Simulation summary

At the r2SCAN meta-GGA level, the point defect H_i in TiAl in P4/mmm, #123 (H at its preferred site, with 2 Al and 4 Ti in its coordination shell) (remark: run without spin, though r2SCAN would give the crystal moments) shows a lowest of the three local vibrational mode energies of H (host atoms fixed) of 56 meV, a second-lowest of the three local vibrational mode energies of H (host atoms fixed) of 140 meV and a highest H vibrational frequency ħω in the rigid-lattice approximation of 140 meV. At the HSE06 hybrid DFT level, the point defect Co_i in GaN (charge +2, spin 3/2, about C3v symmetry, nucleus: Ga with 4 N at 1.94 to 1.98 Å, 3.82 Å from the atom with the most spin, mean of 3 alike) (remark: the isotropic part lacks core polarization) shows a gallium-69 hyperfine parameter along the principal axis of weakest coupling of -0.03 MHz, an intermediate-magnitude principal value of the ⁶⁹Ga hyperfine tensor of -1.04 MHz and a principal value of A(⁶⁹Ga) with the greatest magnitude of -1.54 MHz. According to r2SCAN+rVV10, Fe/1T-SnS2 monolayer with one upper-face S monovacancy (one Fe atom, no substrate) (activated state for permeation through the membrane) has an E_def(sheet) of 3.90 eV. At the PBE0-D3(BJ) on r2SCAN+rVV10 geometries level, the reaction Si-O + H2 → Si-H + H-O of one molecule with one Si-O bond in amorphous Si36F8O68 representing fluorosilicate glass (SiOF) with 7 at.% F (attack on Si bonded to 1 F and 3 O, at one 1.62 Å bond chosen for a low-energy TS, the leaving O linking 2 Si at 135°) (remark: barely checked against measurements; the glass is a bond-switching model; probably about 0.2 eV too low, to judge by coupled cluster on molecules) shows a transition-state energy relative to the gas-phase molecule and pristine glass of 2.32 eV and an energy barrier relative to the most stable pre-reaction complex at the bond of 2.45 eV. At the RPBE//rev-vdW-DF2 level, N2 on Ni(111) (remark: the same calculation in rev-vdW-DF2 missed its lab check) shows a surface binding energy of the adsorbate, E_b (negative if bound) of -0.09 eV and a formation energy relative to NH3(g) and H2(g) of 1.52 eV. At the PBEsol on r2SCAN+rVV10 geometries level, a (100)-cut slab of alpha-PbO2-type TiO2 (Pbcn) with 8 cationic layers and vacuum on both sides (Miller indices referred to a 4.5 × 5.5 × 4.9 Å cell, clean surface) (remark: not checked against measurements; these methods wrongly put other TiO2 phases below rutile) shows an energy relative to bulk rutile (P42/mnm) of 249.0 meV per cation and an excess energy of the underlying bulk polymorph over bulk rutile (P42/mnm) of -23.0 meV per cation. According to CCSD(T)//ωB97X-D3(BJ), RhCl(CO) + CH4 → RhH(CH3)Cl(CO) (gas phase, oxidative addition) (remark: the same calculation in ωB97M-V missed its lab check on transition metals' reaction enthalpies) has an enthalpy of reaction at 298 K of -73.3 kJ/mol. At the r2SCAN + T-matrix and Boltzmann transport level, the point defect Ni_i in GaAs (electrically neutral, 1x10^20 defects/cc) (remark: this method missed its lab check) shows a lattice thermal conductivity κ_L at room temperature with the defect modeled as a massless force-constant perturbation of 29.0 W/(m·K).